According to ωB97M-V//ωB97X-D3(BJ), gaseous Sb(OH)(OiPr)2 (name: hydroxodiisopropoxoantimony) has an O 2p character of the orbital vacated on vertical ionization of 56 %, a Sb 5p character of the orbital vacated on vertical ionization of 14 %, a C 2p character of the orbital vacated on vertical ionization of 12 %, a Sb 5s character of the orbital vacated on vertical ionization of 11 % and a root-mean-square orbital radius r_rms of the electron removed by vertical ionization of 2.1 angstrom.